Calculated properties

r²SCAN gives CaAu₄ZnAl₂ (R3̄m) a real part ε1 of the complex permittivity for 633 nm light of -13 and an absorptive part ε2 of the complex permittivity for 633 nm light of 15.
r²SCAN gives ScHfN₂ (P6₃/mmc) a real part ε1 of the complex permittivity for 633 nm light of -1.5 and an absorptive part ε2 of the complex permittivity for 633 nm light of 6.3.